GB diffusion of La in the Σ5 (210)[001] symmetric tilt GB of fcc Rh by r2SCAN meta-GGA (remark: this method missed its lab check) → segregation energy from the energetically most favorable site in bulk rhodium (negative if exothermic) -3.39 eV